Relaxed structures from a DFT study of Ni on In's site at the perfect screw dislocation in InP (F-43m)

They can include metastable forms and reference structures, such as a clean host or a free molecule. Learned potentials proposed many of the starting structures, and made any amorphous part.

The defect in the dipole's cell (In287NiP288, net moment 1 μB), relaxed in r2SCAN:
576
Lattice="22.1075 -20.4519 2.0873 21.4886 20.4519 -2.0897 0 0 16.707" pbc="T T T"
In 31.322 10.641 -1.028
P 14.396 9.725 -0.788
P 28.899 9.838 -0.798
In 14.391 7.168 -0.696
P 26.495 6.431 -0.597
P 21.649 9.806 -0.567
In 16.804 10.594 -0.632
In 24.059 10.676 -0.613
P 16.8 13.151 -0.601
In 26.462 14.104 -0.642
P 19.253 6.377 -0.535
In 21.66 7.249 -0.516
P 24.05 13.235 -0.543
In 19.205 14.023 -0.511
In 19.285 3.825 -0.37
P 19.181 16.577 -0.35
In 21.58 17.46 -0.329
In 17.105 0.407 -0.033
In 42.358 0.416 0.028
In 24.218 0.457 0.007
P 21.491 20.006 -0.028
P 14.774 -0.532 0.054
In 6.02 0.495 0.106
P 26.761 -3.789 0.433
In 14.7 -3.074 0.417
P 5.917 3.035 0.416
In 37.42 3.754 0.431
In 29.191 -2.956 0.555
P 35.01 2.845 0.595
P 12.348 -4.047 0.739
In 8.326 3.847 0.682
In 12.285 -6.565 0.818
P 8.329 6.414 0.788
P 31.623 -7.216 0.875
In 32.558 7.217 0.913
P 10.748 9.778 1.027
P 32.551 9.78 1.02
In 10.746 7.213 1.138
P 9.838 -7.252 1.18
In 34.008 -6.335 1.249
P 30.134 6.437 1.24
In 13.167 10.6 1.254
In 27.695 10.693 1.322
P 33.934 -3.731 1.371
P 13.233 2.89 1.386
In 30.132 3.89 1.379
P 15.616 6.339 1.428
P 27.697 13.257 1.411
P 11.153 -0.615 1.525
In 18.026 7.204 1.537
In 25.283 7.281 1.498
P 18.018 9.762 1.471
P 25.279 9.839 1.464
In 20.427 10.633 1.523
In 15.574 14.012 1.468
P 4.944 -3.788 1.64
In 36.388 -3.019 1.638
In 7.342 -2.879 1.562
In 15.63 3.78 1.592
P 22.876 6.406 1.579
P 20.415 13.189 1.575
In 22.822 14.062 1.565
P 20.5 2.967 1.748
P 27.74 3.017 1.656
In 22.901 3.851 1.745
P 22.789 16.615 1.74
P 36.191 -0.477 2.004
In 13.462 0.382 2.01
P 18.208 -0.465 2.123
P 25.462 -0.395 2.114
In 20.601 0.422 2.079
In 38.645 0.383 2.099
In 2.381 0.453 2.08
P 7.239 -0.357 2.171
In 27.88 0.493 2.164
P 20.803 -17.487 2.4
In 23.205 -16.602 2.411
P 23.116 -3.827 2.405
In 18.284 -3.015 2.394
P 15.885 -3.894 2.53
In 25.519 -2.939 2.478
P 38.636 2.925 2.495
In 4.717 3.875 2.522
P 23.18 -14.047 2.564
In 18.329 -13.258 2.601
In 25.587 -13.178 2.647
In 20.736 -9.821 2.616
P 20.73 -7.262 2.564
In 23.138 -6.384 2.578
P 15.918 -14.134 2.701
P 18.327 -10.698 2.666
P 25.587 -10.617 2.677
P 27.999 -7.183 2.735
In 15.892 -6.449 2.667
In 11.038 -3.021 2.699
In 27.994 -9.742 2.822
P 30.433 -3.759 2.75
P 9.555 3.123 2.842
In 33.753 3.744 2.815
In 13.484 -9.861 2.882
P 13.488 -7.306 2.92
In 30.418 -6.328 2.924
P 33.78 6.319 2.939
In 9.486 0.587 3.091
In 31.33 10.658 3.148
P 35.275 -7.292 3.3
In 8.627 -6.336 3.314
P 31.409 2.831 3.282
P 11.984 6.347 3.278
In 11.99 3.775 3.398
In 28.923 7.261 3.373
P 14.379 9.767 3.387
P 28.912 9.825 3.38
P 8.663 -3.761 3.514
In 14.392 7.203 3.481
In 16.795 10.61 3.541
In 26.459 14.093 3.528
In 32.756 -2.862 3.565
P 19.243 6.358 3.642
P 26.501 6.435 3.575
P 21.645 9.794 3.609
In 24.054 10.666 3.565
P 16.785 13.169 3.568
P 24.048 13.224 3.632
P 37.663 -3.885 3.689
P 16.856 2.92 3.729
In 26.519 3.881 3.739
In 21.651 7.236 3.661
In 19.194 14.035 3.666
In 3.703 -2.953 3.774
In 40.065 -3.016 3.83
P 24.119 2.999 3.844
In 19.265 3.8 3.808
P 19.162 16.591 3.826
In 21.565 17.471 3.851
Ni 31.049 0.777 3.979
P 39.982 -0.467 4.103
In 16.901 0.383 4.148
P 3.535 -0.418 4.158
P 21.827 -0.442 4.171
P 29.193 -0.358 4.23
In 35.087 0.387 4.246
In 42.377 0.418 4.156
In 5.907 0.454 4.247
In 24.211 0.451 4.156
P 21.46 20.018 4.153
P 14.462 -0.488 4.256
P 24.424 -17.453 4.479
In 19.561 -16.654 4.509
P 19.5 -3.873 4.489
In 21.899 -2.989 4.472
In 19.518 -6.427 4.649
P 26.734 -3.798 4.61
In 14.634 -3.034 4.592
P 5.944 3.016 4.595
In 37.414 3.779 4.637
P 19.547 -14.095 4.674
P 26.801 -14.022 4.741
In 21.955 -13.216 4.658
P 21.95 -10.657 4.707
P 17.114 -7.304 4.739
P 24.353 -7.226 4.686
In 29.125 -2.878 4.725
P 32.697 -0.441 4.743
In 14.704 -13.293 4.829
In 17.115 -9.861 4.769
In 24.36 -9.785 4.751
In 26.763 -6.352 4.791
P 35.017 2.91 4.837
In 29.21 -13.17 4.93
P 14.71 -10.736 4.923
P 29.208 -10.615 4.926
P 12.193 -3.781 4.889
In 8.327 3.962 4.904
In 12.229 -6.375 4.987
P 8.316 6.495 4.979
P 31.63 -7.247 5.051
In 32.531 7.187 5.072
In 31.629 -9.805 5.162
P 10.75 9.792 5.207
P 32.542 9.758 5.189
In 10.754 7.229 5.313
P 9.832 -7.225 5.36
In 34.069 -6.52 5.391
In 30.184 3.702 5.416
P 30.139 6.315 5.398
P 34.123 -3.997 5.452
In 13.167 10.608 5.465
In 27.685 10.687 5.486
P 13.215 2.827 5.596
P 15.607 6.317 5.596
P 18.014 9.758 5.638
P 25.273 9.828 5.639
P 27.678 13.245 5.587
In 7.364 -2.926 5.713
In 18.017 7.196 5.709
In 25.28 7.269 5.67
In 20.424 10.632 5.695
P 20.418 13.192 5.744
In 15.575 13.998 5.661
In 22.827 14.068 5.736
P 4.952 -3.804 5.809
In 36.479 -3.06 5.805
P 27.734 3.009 5.815
In 15.615 3.751 5.777
P 22.872 6.402 5.754
P 20.5 2.964 5.921
In 22.901 3.847 5.913
P 22.802 16.625 5.906
In 9.462 0.549 6.044
P 36.52 -0.519 6.139
P 18.206 -0.479 6.217
In 20.593 0.417 6.212
In 38.861 0.401 6.249
In 27.791 0.461 6.16
P 7.121 -0.419 6.299
P 25.395 -0.412 6.279
In 2.367 0.454 6.289
In 13.358 0.344 6.441
P 20.798 -17.489 6.567
In 23.2 -16.609 6.578
P 23.106 -3.835 6.593
In 18.268 -3.024 6.55
P 23.179 -14.053 6.737
P 20.727 -7.263 6.748
P 15.872 -3.911 6.661
In 25.507 -2.948 6.655
P 38.68 2.928 6.664
In 4.713 3.873 6.672
In 18.331 -13.249 6.782
In 25.587 -13.181 6.824
In 20.736 -9.82 6.797
In 15.886 -6.467 6.825
In 23.135 -6.389 6.758
P 15.924 -14.115 6.897
P 18.327 -10.691 6.851
P 25.579 -10.625 6.851
P 27.984 -7.214 6.905
P 30.409 -3.82 6.882
In 13.473 -9.875 7.015
In 27.992 -9.77 6.994
P 13.473 -7.315 7.015
P 32.938 -0.632 6.998
P 9.544 2.984 6.972
In 33.729 3.777 7.016
In 30.4 -6.37 7.09
In 11.041 -3.13 7.131
P 33.762 6.346 7.125
In 31.318 10.633 7.317
P 11.97 6.339 7.45
P 35.267 -7.286 7.544
In 8.604 -6.358 7.503
In 32.839 -3.14 7.453
In 28.912 7.249 7.48
P 28.901 9.812 7.535
P 11.153 -0.615 7.615
P 31.336 2.971 7.581
In 11.942 3.773 7.55
P 14.395 9.726 7.558
P 8.612 -3.799 7.727
P 26.499 6.418 7.746
In 14.391 7.169 7.655
In 16.802 10.593 7.72
In 24.057 10.677 7.737
P 16.799 13.151 7.748
In 26.46 14.106 7.706
P 19.251 6.377 7.817
In 21.659 7.248 7.835
P 21.647 9.806 7.785
P 24.048 13.236 7.81
In 19.204 14.024 7.842
P 37.667 -3.901 7.906
In 3.717 -2.938 7.941
P 16.887 2.935 7.91
In 26.527 3.86 7.902
In 40.064 -3.021 8.025
P 24.117 3 8.019
In 19.283 3.824 7.982
P 19.183 16.579 8.002
In 21.582 17.462 8.024
In 35.137 0.339 8.132
P 39.987 -0.476 8.343
P 3.619 -0.399 8.334
P 28.905 -0.425 8.336
In 17.106 0.406 8.317
In 24.168 0.454 8.322
P 21.491 20.009 8.32
P 14.774 -0.534 8.406
P 21.773 -0.436 8.351
In 42.371 0.418 8.365
In 6.02 0.495 8.46
In 31.249 0.542 8.513
In 21.874 -2.983 8.645
P 24.417 -17.449 8.654
In 19.587 -16.635 8.687
P 19.473 -3.866 8.664
P 19.56 -14.083 8.849
In 21.966 -13.211 8.832
In 19.503 -6.422 8.825
P 26.748 -3.807 8.783
In 14.699 -3.076 8.769
P 5.918 3.034 8.769
In 37.408 3.75 8.788
P 26.804 -14.021 8.918
P 21.957 -10.655 8.883
In 17.101 -9.852 8.948
In 24.365 -9.785 8.93
P 17.095 -7.292 8.919
P 24.357 -7.229 8.863
In 29.162 -2.928 8.885
In 14.689 -13.261 9.009
In 26.766 -6.36 8.963
P 35.01 2.828 8.967
In 8.327 3.846 9.035
In 29.206 -13.15 9.141
P 14.685 -10.697 9.101
P 29.212 -10.597 9.116
P 12.347 -4.05 9.092
P 8.329 6.412 9.143
P 31.631 -7.227 9.231
In 12.283 -6.569 9.169
In 31.639 -9.793 9.347
In 32.552 7.234 9.257
P 10.749 9.772 9.384
P 32.55 9.794 9.374
P 9.836 -7.258 9.53
In 10.746 7.207 9.493
In 34.031 -6.385 9.591
In 30.128 3.96 9.639
P 30.116 6.493 9.583
In 13.173 10.583 9.611
In 27.696 10.692 9.649
P 34.005 -3.795 9.682
P 13.234 2.89 9.74
P 15.616 6.341 9.781
In 25.286 7.278 9.834
P 18.017 9.763 9.825
P 25.281 9.837 9.81
P 27.697 13.257 9.754
In 15.58 13.998 9.825
In 7.34 -2.879 9.914
P 11.155 -0.615 9.878
In 15.631 3.782 9.946
P 22.877 6.407 9.929
In 18.026 7.204 9.89
In 20.426 10.633 9.876
P 20.412 13.191 9.93
In 22.82 14.063 9.919
P 4.941 -3.787 9.992
In 36.44 -3.036 9.982
P 27.748 3.017 9.996
P 20.499 2.968 10.102
In 22.899 3.851 10.088
P 22.785 16.616 10.097
P 36.283 -0.487 10.297
In 13.465 0.381 10.364
In 20.591 0.424 10.433
In 38.713 0.388 10.422
In 2.382 0.454 10.432
In 27.728 0.46 10.393
P 18.201 -0.466 10.478
P 7.236 -0.358 10.526
P 25.352 -0.414 10.454
P 20.81 -17.486 10.747
In 18.282 -3.015 10.748
In 23.21 -16.6 10.761
P 23.1 -3.837 10.757
In 25.501 -2.953 10.816
P 38.661 2.926 10.835
P 23.182 -14.045 10.916
P 20.725 -7.266 10.917
In 23.131 -6.391 10.929
P 15.883 -3.893 10.884
In 4.719 3.875 10.875
In 18.328 -13.26 10.953
In 25.589 -13.177 11
P 18.325 -10.7 11.019
P 25.587 -10.617 11.03
In 20.733 -9.825 10.969
In 15.892 -6.448 11.02
P 15.918 -14.137 11.054
P 28.001 -7.183 11.086
P 30.458 -3.761 11.083
In 11.038 -3.021 11.051
In 33.787 3.783 11.146
In 13.485 -9.856 11.234
In 27.996 -9.743 11.175
P 9.554 3.122 11.196
P 13.488 -7.301 11.274
In 30.421 -6.336 11.274
P 33.787 6.349 11.289
In 9.485 0.586 11.444
In 31.303 0.588 11.433
In 31.332 10.675 11.498
P 11.985 6.345 11.633
P 35.283 -7.313 11.662
In 8.626 -6.335 11.662
P 31.356 3.127 11.706
In 28.895 7.318 11.698
P 28.905 9.869 11.727
In 11.99 3.773 11.753
In 14.393 7.2 11.839
P 14.379 9.765 11.75
P 8.663 -3.76 11.865
In 32.845 -3.048 11.856
P 26.496 6.444 11.924
In 16.795 10.608 11.899
In 24.058 10.665 11.914
P 16.783 13.168 11.932
In 26.462 14.089 11.877
P 37.678 -3.897 12.05
P 19.246 6.359 11.996
In 21.654 7.236 12.012
P 21.648 9.794 11.961
P 24.05 13.223 11.984
In 19.193 14.035 12.024
In 3.7 -2.953 12.129
P 16.858 2.922 12.084
In 26.513 3.889 12.054
In 40.078 -3.018 12.188
P 24.117 3.008 12.196
In 19.267 3.802 12.164
P 19.157 16.591 12.192
In 21.561 17.471 12.211
P 39.998 -0.467 12.458
P 3.53 -0.418 12.514
P 21.81 -0.441 12.534
P 29.079 -0.334 12.489
In 16.905 0.385 12.506
In 35.309 0.386 12.529
In 42.391 0.42 12.512
In 24.181 0.464 12.514
P 21.453 20.018 12.519
P 14.465 -0.485 12.612
In 5.904 0.453 12.601
P 24.426 -17.452 12.831
P 19.499 -3.871 12.845
In 21.898 -2.988 12.827
In 19.58 -16.646 12.857
In 14.636 -3.03 12.947
P 5.943 3.016 12.949
P 19.555 -14.089 13.025
In 21.962 -13.21 13.011
P 24.359 -7.217 13.037
In 19.52 -6.425 13.003
P 26.746 -3.782 12.95
In 29.142 -2.871 13.034
P 33.005 -0.626 12.962
In 37.456 3.789 12.974
P 26.801 -14.021 13.095
P 21.955 -10.651 13.059
In 17.12 -9.855 13.122
In 24.365 -9.778 13.104
P 17.116 -7.299 13.093
In 26.77 -6.344 13.139
P 35.059 2.893 13.14
In 14.716 -13.277 13.177
P 12.195 -3.774 13.243
In 29.209 -13.172 13.284
P 14.715 -10.724 13.276
P 29.206 -10.616 13.281
In 12.231 -6.367 13.34
In 8.326 3.961 13.257
P 8.316 6.495 13.333
P 31.632 -7.252 13.405
In 32.555 7.229 13.42
In 31.628 -9.812 13.516
P 32.55 9.79 13.542
P 10.75 9.791 13.563
P 9.833 -7.211 13.714
In 10.754 7.227 13.668
In 34.08 -6.57 13.764
P 34.138 -4.048 13.839
In 30.094 3.939 13.796
P 30.12 6.48 13.762
In 13.167 10.604 13.832
In 27.683 10.696 13.848
P 27.678 13.252 13.944
P 13.216 2.828 13.951
P 15.609 6.317 13.953
In 25.281 7.273 14.024
P 18.017 9.757 13.994
P 25.274 9.831 13.994
In 20.427 10.631 14.048
In 15.571 13.996 14.024
In 7.365 -2.926 14.065
In 15.616 3.752 14.132
P 22.874 6.405 14.11
In 18.019 7.196 14.064
P 20.421 13.191 14.098
In 22.83 14.066 14.09
P 4.953 -3.807 14.161
In 36.494 -3.084 14.164
P 27.72 3.053 14.167
P 20.504 2.967 14.278
In 22.904 3.851 14.271
P 22.803 16.623 14.261
In 9.46 0.549 14.397
P 36.567 -0.535 14.517
In 27.761 0.511 14.5
P 18.212 -0.474 14.578
P 25.399 -0.405 14.628
In 20.6 0.421 14.584
In 38.905 0.401 14.619
In 2.363 0.452 14.648
P 7.12 -0.419 14.652
In 13.358 0.345 14.796
P 20.807 -17.487 14.919
In 23.207 -16.605 14.933
P 23.119 -3.825 14.945
In 18.273 -3.019 14.907
P 15.876 -3.904 15.016
In 25.525 -2.949 15.006
P 38.692 2.929 15.014
In 4.713 3.874 15.027
P 23.183 -14.049 15.091
In 18.343 -13.242 15.133
P 20.734 -7.256 15.101
In 23.142 -6.382 15.111
P 15.934 -14.108 15.245
In 25.589 -13.176 15.178
P 18.334 -10.684 15.204
P 25.581 -10.619 15.205
In 20.743 -9.814 15.15
In 15.892 -6.459 15.179
P 30.398 -3.803 15.217
P 33.007 -0.641 15.202
In 27.993 -9.765 15.348
P 27.983 -7.205 15.257
P 9.543 2.984 15.325
In 33.818 3.798 15.304
In 13.483 -9.857 15.368
P 13.479 -7.301 15.369
In 30.399 -6.368 15.437
In 11.043 -3.128 15.485
P 33.774 6.358 15.465
In 32.821 -3.159 15.804
P 11.969 6.34 15.804
P 35.262 -7.288 15.93
In 8.606 -6.353 15.858
P 31.355 3.148 15.866
In 11.941 3.774 15.904
In 28.9 7.284 15.894
P 11.152 -0.613 15.969
In 31.03 0.689 15.998
P 8.613 -3.795 16.081
P 37.65 -3.901 16.285
In 3.719 -2.941 16.295
P 16.888 2.935 16.264
In 26.517 3.878 16.275
In 40.05 -3.02 16.391
P 24.119 3 16.379
In 35.195 0.377 16.488
P 39.969 -0.477 16.736
P 3.619 -0.402 16.689
P 21.811 -0.427 16.713
P 28.928 -0.414 16.703
P 24.416 -17.45 17.011
In 19.599 -16.63 17.04
P 19.485 -3.859 17.017
In 21.888 -2.976 17.003
P 19.565 -14.079 17.203
In 21.971 -13.206 17.187
P 21.961 -10.649 17.237
P 24.364 -7.219 17.217
In 19.511 -6.416 17.18
P 26.804 -14.02 17.272
In 17.109 -9.846 17.301
In 24.37 -9.778 17.285
P 17.102 -7.286 17.272
In 26.774 -6.349 17.321
In 14.705 -13.25 17.358
In 29.207 -13.148 17.494
P 14.691 -10.688 17.453
P 29.212 -10.593 17.469
In 31.638 -9.785 17.698
